Calculations on Au<sub>4</sub>MnZr (#123) with r2SCAN yield a free-carrier plasma energy without interband screening of 4.36 eV, a minimum principal-axis bare plasma energy ħω_p,min of 4.21 eV, a lowest volume plasmon energy E<sub>p</sub> of 11.06 eV, an absorptance averaged over the solar spectrum in the opaque limit of 47 %, a visible light transmission (VLT) through a 10 nm film of 28 % and a width of the hyperbolic frequency range of 0.00 eV.